Computed values

When GaInMgTe4 (I-4) is calculated with HSEsol, the calculated band gap is 2.10 eV.
When Mo3LiAsS5 (Cmc21) is calculated with r2SCAN, the net moment is 0.00 μB/atom.
We ran PBE on VPbCs2I6 (P21/c) and found that its largest atomic moment is 2.64 μB, its magnetisation is 0.08 T and its lead of parallel spins over the best other order is 0.5 meV per magnetic atom.
When BeCN2 (I-42d) is calculated with DD-r2SCANH, the excess of the least direct gap over the band gap by DD-r2SCANH is 0.05 eV.
When TiCsF5 (Fmm2) is calculated with PBE, the energy of formation is -3.30 eV/atom.
When Al2Pt3 (Pnma) is calculated with PBE, the density is 14.27 g/cm³, the energy above competing phases is 5 meV/atom, the cohesive energy is 5.62 eV/atom and the states at Fermi level is 0.21 per eV per atom.
We ran r2SCAN on Ga2ZnCo2 (C2/m) and found that its volume is 13.8 Å³/atom.
We ran HSEsol on SnZrBa2O6 (P4/mmm) and found that its net moment is 0.00 μB/atom.
We ran HSE06 on SrSeF6 (Fm-3m) and found that its calculated least direct gap is 5.94 eV.
We ran r2SCAN+rVV10 on CoYSi2 (Cmcm) and found that its net moment is 0.00 μB/atom.
When NbMnBe (Cmcm) is calculated with r2SCAN, the density is 6.70 g/cm³, the energy above competing phases is 11 meV/atom, the cohesive energy is 4.61 eV/atom and the states at Fermi level is 0.61 per eV per atom.
We ran r2SCAN on Th2Sn (I4/mcm) and found that its density is 10.31 g/cm³, its energy above competing phases is -5 meV/atom, its cohesive energy is 5.56 eV/atom and its states at Fermi level is 0.66 per eV per atom.
When RhBa2Sb2 (Ibam) is calculated with r2SCAN+rVV10, the energy of formation is -0.89 eV/atom.
When MnNb2O7 (C2/c) is calculated with PBEsol, the net moment is 0.00 μB/atom.
We ran r2SCAN+rVV10 on K4SeBr2 (R-3m) and found that its volume is 36.1 Å³/atom.
When EuLa3O4Se2 (Pm) is calculated with r2SCAN, the calculated band gap is 0.00 eV.
We ran HSE06 on ThInTlF6 (Pm) and found that its calculated least direct gap is 3.44 eV, its density is 6.59 g/cm³ and its energy above competing phases is 56 meV/atom.
We ran PBE on chalcopyrite GaLiTe2 and found that its density is 4.48 g/cm³, its energy above competing phases is -29 meV/atom and its cohesive energy is 2.90 eV/atom.
We ran r2SCAN+rVV10 on GaTeCl (Pnnm) and found that its density is 4.49 g/cm³, its energy above competing phases is -53 meV/atom and its cohesive energy is 3.16 eV/atom. In experiments on GaTeCl (phase not stated), the density is 4.17 g/cm³.
We ran PBE0 on PbLuAgF6 (P-6) and found that its calculated least direct gap is 6.53 eV, its calculated band gap with spin-orbit coupling is 6.05 eV and its energy above competing phases is 12 meV/atom.
We ran r2SCAN on La2CaS4 (I-42d) and found that its volume is 23.6 Å³/atom.
When Rb2SiF6 (Fm-3m) is calculated with r2SCAN, the volume is 16.5 Å³/atom.
When Ca3Pt4In4 (I-43m) is calculated with r2SCAN, the volume is 24.3 Å³/atom.
We ran r2SCAN+U on NiZnGe2O6 (C2/c) and found that its volume is 11.0 Å³/atom.